Computed values

| formula | space group | functional | remark | formation energy referenced to the Pm-3m phases of BaMoO3 and PbMoO3 [meV atom⁻¹] |
|---|---|---|---|---|
| cubic BaPbMo2O6 | Fm-3m, no. 225 | WC | doubtful: it includes the strain energy of another functional's geometry | -1.157 |